Computed values

When USrCl6 (#148) is calculated with r2SCAN+U, the N_v at room temperature is 1.2e+21 cm⁻³, the energy separation to the next valence band of the same spin is 0.02 eV and the ΔE to VB top of opposite spin is 1.39 eV.
We ran r2SCAN meta-GGA on NpMnBa2S6 (#12) and found that its N_v at room temperature is 1.5e+19 cm⁻³, its energy separation to the next valence band of the same spin is 0.07 eV and its ΔE to VB top of opposite spin is 0.24 eV.